- Mo(110)-(2×1)-O (θ = 1/2, 3-fold hollow sites), surface Mo atom (bonded to O and 10 Mo, and to Cl of the adsorbate; 1.1 Å below the adsorbate-free surface's top heavy atom; one of 2 alike) beside reacted BCl3 (split into BCl2 (on Mo and O) and Cl (on Mo)), coverage 0.89 per nm²: r2SCAN ΔSCF on r2SCAN+rVV10 geometries (remark: its lab check passed, but had no case like this; other products may be lower) Mo 3d5/2 binding energy (referenced to the Fermi level, calibrated to one measured line) 228.05 eV, XPS chemical shift of Mo 3d5/2 from the substrate component 0.15 eV, Mo 3d5/2 CLS in the initial-state approximation, relative to the substrate peak 0.29 eV, Mo 3d5/2 core-level shift from the substrate line (final-state part only) -0.14 eV